Simulation summary

We ran DFT-r2SCAN on CsMoBr4 (P2/m) and found that its bulk modulus is 9 GPa. When RbTeO3 (Fm-3m) is calculated with DFT-r2SCAN, the bulk modulus is 141 GPa. When Cs6CdPb8 (Pa-3) is calculated with r2SCAN+rVV10, the bulk modulus is 10 GPa. We ran DFT-r2SCAN on Mg2Cu3Si (P63/mmc) and found that its bulk modulus is 110 GPa. When Au2Cd3 (P-3m1) is calculated with r2SCAN+rVV10, the bulk modulus is 93 GPa. We ran r2SCAN+rVV10 on Ag2SnTeS2 (Imm2) and found that its bulk modulus is 52 GPa. We ran DFT-r2SCAN on Ta2Zn3Al14Ge (I4/mmm) and found that its bulk modulus is 105 GPa. When Mg2Zn5Al2(Br2Cl)2(OH)14F4 (P-1) is calculated with r2SCAN+rVV10, the bulk modulus is 34 GPa. When LaAuSn (F-43m) is calculated with DFT-r2SCAN, the bulk modulus is 75 GPa. We ran DFT-r2SCAN on SrMgAl4C4 (P2/m) and found that its bulk modulus is 130 GPa. We ran DFT-r2SCAN on Ge9O3N10 (P63/m) and found that its bulk modulus is 120 GPa. When ordered BaHf0.875Ti0.125O3 (Pm-3m) is calculated with DFT-r2SCAN, the bulk modulus is 172 GPa. When K2SrBeI4Br2 (Cmc21) is calculated with DFT-r2SCAN, the bulk modulus is 11 GPa. When Zr2Ru6B (Fm-3m) is calculated with DFT-PBEsol, the bulk modulus is 257 GPa. When SrGe5(P2Se6)3 (Pc) is calculated with r2SCAN+rVV10, the bulk modulus is 21 GPa. When ThMo6Se2S6 (P-1) is calculated with DFT-r2SCAN, the bulk modulus is 102 GPa. When In6Sn5 (I4/mmm) is calculated with DFT-PBEsol, the bulk modulus is 51 GPa. We ran DFT-r2SCAN on Ni9In7Ga2 (P-62m) and found that its bulk modulus is 123 GPa. We ran DFT-r2SCAN on SnAs2 (Pnnm) and found that its bulk modulus is 58 GPa. When Ca4CoHf5Ti5TaO28 (P1) is calculated with r2SCAN+rVV10, the bulk modulus is 192 GPa. When Cu3Ga2VO6 (C2/m) is calculated with r2SCAN+U, the bulk modulus is 169 GPa. When Ba4SrFeSb2O12 (I4/mmm) is calculated with r2SCAN+U, the bulk modulus is 125 GPa. When AgCu4Ta3O12 (P-1) is calculated with r2SCAN+U, the bulk modulus is 210 GPa. When Be4O3(SeO4) (P1) is calculated with DFT-r2SCAN, the bulk modulus is 80 GPa.